First-principles data

formula	case	theory	remark	ΔE for filling V_O with ½Cl2 (q = 0 → +1, EF = E_CBM, negative if favorable) [eV]	ΔE for filling V_O with ½Cl2 (q = +2 → +1, EF = E_CBM, negative if favorable) [eV]
chlorine substituting for oxygen in amorphous InGaZnO4	fourfold-coordinated O site, originally 1.97 Å from Zn, 2.01 Å from Ga, 2.11 and 2.54 Å from two In	DD-PBE0	a learned potential made the glass; not checked against measurements; one site in one model	-1.50	-2.73